First-principles data

| crystal | space group | system | theory | substitution energy E_sub [eV] |
|---|---|---|---|---|
| Pb4SnS3Se2 | Cm, no. 8 | phosphorus-for-selenium substitution (P_Se) (next to 6 Pb), site fraction 1/6 | PET-MAD-S 1.6 (machine-learned potential) | 1.4 |